## CdZn₄S₂Te₃ (space group Cm)
r2SCAN meta-GGA results
E_f: -0.69 eV/atom

## HfSeTe (space group P-3m1), atomically thin sheet, 3 layers thick
DFT-LDA results
density of states within about 0.2 eV of the Fermi energy: 0.209 states/eV per atom

## CrRu₅ (space group Cm), (010) slab, 8.0 Å thick
r2SCAN meta-GGA results
work function: 4.33 eV

## HfZrS₄ (space group C2/c), neutral V_Zr, simulation box of 36 atoms
rVV10 results
remark: doubtful: the moment doesn't fit the electron count, so bands are partly filled on this k-mesh
net μ_spin per cell: 0.706 μB
highest spin magnetic moment among all atomic sites: 0.218 μB

## Rb₂MgCl₂Br₂ (space group I4/mmm)
PET-MAD-S 1.6 (machine-learned potential) results
remark: without LO-TO splitting
highest phonon wavenumber at q = 0 (without LO–TO splitting): 252 cm-1

## Ca₂MgPt₄Al₃ (space group P-4m2), Li_Mg, substitution level 1/4
HSE06 hybrid DFT results
substitutional energy: 0.24 eV

## Ti₂CSn (space group C2/m)
HSE06 hybrid DFT results
calculated energy band gap: 0.00 eV

## In₇Sn₂ (space group P-31m), Pb_Sn, substitution level 1/6
r2SCAN meta-GGA results
unit-cell parameter a: 5.751 angstrom
c: 8.418 angstrom
average bond length at the dopant site (12 nearest neighbors): 3.387 angstrom
ΔV/V (per-atom volumes): 0.624 %

## Fe5Pt2PdNi2 (space group P4mm)
PBEsol+DMFT results
highest long-lived on-site d-electron moment in the paramagnetic (PM) phase: 2.675 μB
largest equal-time local magnetic moment of any d shell: 2.862 μB

## V (space group Im-3m), (001) surface, 7.4 Å film
r2SCAN+rVV10 results
remark: doubtful: it includes the strain energy of another functional's geometry
surface energy: 2.84 J m⁻²
expt.: V (bcc, Im-3m): mean surface energy 2.5 J/m²

## Mg₄ScSe₅ (space group I4/mmm), (100) slab, 3.8 Å thick
HSE06 hybrid DFT results
calculated energy band gap: 0.00 eV

## MgLaZn₂In (space group I-4m2), Ge_In, substitution level 1/5
HSE06 hybrid DFT results
substitutional energy: -0.08 eV

## KNaPH (space group P3m1), (11-20) slab, 9.9 Å thick
DFT (PBEsol) results
calculated minimum direct band gap: 0.991 eV

## Sc₁₀Ga₃Sb₃ (space group P-62m)
r2SCAN meta-GGA results
density of states within about 0.4 eV of the Fermi energy: 0.683 states/eV per atom

## Ca2Au3Zn4Al (space group P-4m2), neutral Al-on-Au antisite (8-fold site), 30-atom cell
r2SCAN+SOC results
density of states within about 0.4 eV of the Fermi energy: 0.399 states/eV per atom

## Pt₃Ni, film with its surfaces parallel to the (100) planes, ca. 8 Å thick, outermost nickel exchanged for vanadium
DFT (PBEsol) results
net magnetization: 0.01 μB per atom

## ZrIrAl2 (space group Cmcm)
DFT (PBEsol) results
calculated energy band gap: 0.00 eV

## Ti₄AuInC₂ (space group P-6m2)
WC results
density of states within about 0.2 eV of the Fermi energy: 0.693 states/eV per atom

## ZrNiSi (space group P4/nmm), (001) slab, 19.0 Å thick
DFT (PBEsol) results
surface energy: 1.91 J m⁻²

## Fe2Ni (space group Pnma), (100) surface, 10.0 Å film
r2SCAN meta-GGA results
surface energy: 2.40 J m⁻²

## LaZrN₂ (space group R-3m), Pb_Zr, substitution level 1/7
r2SCAN meta-GGA results
substitutional energy: 6.00 eV

## InGa₆P₇ (space group R3)
HSE06 hybrid DFT results
calculated max. energy gap near E_F: 2.326 eV
calculated E_LUMO − E_HOMO: 2.326 eV

## Ti₃Nb₃GeSi₂ (space group P-62m)
DFT (PBEsol) results
B_0: 178 GPa

## Nb₁₁W (space group Immm), (001) slab, 14.7 Å thick
HSE06 hybrid DFT results
remark: doubtful: it includes the strain energy of another functional's geometry
surface energy: 2.38 J m⁻²